Simulation summary

| Crystal | Functional | Closest C(ads)–Rh(surf) contact [Å] | r_max(C–C), adsorbate-internal bonds [Å] | r(C–H) within the adsorbate [Å] |
|---|---|---|---|---|
| CH3C(C)CH2 on Rh(111) | rev-vdW-DF2 | 1.97 | 1.51 | 1.10 |